Sr2IrZn (11-20) surface (space group #160), slab thickness = 6.5 Å by r2SCAN+SOC => electronic density of states near the Fermi level (within about 0.2 eV) 0.709 states/eV per atom
ScAg2Zn (1 1 0) surface (space group #99), slab thickness = 11.7 Å by r2SCAN => electronic density of states near the Fermi level (within about 0.2 eV) 0.553 states/eV per atom
Hf4AlP (1 0 0) surface (space group #97), slab thickness = 13.1 Å by HSE06 => electronic density of states near the Fermi level (within about 0.2 eV) 0.374 states/eV per atom
HfTa2Nb2 (0001) surface (space group #166), slab thickness = 9.5 Å by PBEsol => electronic density of states near the Fermi level (within about 0.2 eV) 1.429 states/eV per atom
Y3RhNi (1 1 0) surface (space group #11), slab thickness = 13.7 Å by HSE06 => electronic density of states near the Fermi level (within about 0.2 eV) 0.601 states/eV per atom
TiSnSb (1 0 0) surface (space group #70), slab thickness = 8.2 Å by r2SCAN => electronic density of states near the Fermi level (within about 0.2 eV) 0.738 states/eV per atom
CrIr5 (10-10) surface (space group #189), slab thickness = 4.1 Å by r2SCAN => electronic density of states near the Fermi level (within about 0.2 eV) 1.325 states/eV per atom, spin polarisation near the Fermi level 36.05 %, maximum site-projected spin moment 2.882 Bohr magnetons
Sc5CN4 (0 0 1) surface (space group #87), slab thickness = 9.0 Å by r2SCAN => electronic density of states near the Fermi level (within about 0.2 eV) 0.424 states/eV per atom
MgPt3Ga3 (space group R-3), (0001) surface, 11.5 Å film by r2SCAN+SOC (remark: doubtful) => electronic density of states near the Fermi level (within about 0.2 eV) 0.297 states/eV per atom
Hf2VS4Te2 (space group C2/m), sheet, 1 layer by LDA (remark: doubtful) => electronic density of states near the Fermi level (within about 0.2 eV) 0.550 states/eV per atom
Zr5VRu4 (1 1 0) surface (space group #123), slab thickness = 9.1 Å by N12 (remark: doubtful) => electronic density of states near the Fermi level (within about 0.2 eV) 0.881 states/eV per atom, spin polarisation near the Fermi level -1.00 %, maximum site-projected spin moment 0.862 Bohr magnetons
CoNiAs (0 1 0) surface (space group #62), slab thickness = 5.2 Å by v2-sregTM => electronic density of states near the Fermi level (within about 0.2 eV) 0.722 states/eV per atom
Ni6In2N (1 1 1) surface (space group #225), slab thickness = 4.3 Å by HSE06 => electronic density of states near the Fermi level (within about 0.2 eV) 0.519 states/eV per atom
Au5Cu (space group #189) by WC => electronic density of states near the Fermi level (within about 0.2 eV) 0.310 states/eV per atom
Ba2YS3, film with its surfaces parallel to the (10-10) planes, ~14 Å thick, indexed on the ordered crystal's axes by PBEsol => electronic density of states near the Fermi level (within about 0.2 eV) 0.324 states/eV per atom
Hf2Pd2Au, film with its surfaces parallel to the (001) planes, approximately 10 Å thick, indexed in the ordered unit cell, with Ni on the outermost Au sites by r2SCAN => electronic density of states near the Fermi level (within about 0.2 eV) 0.601 states/eV per atom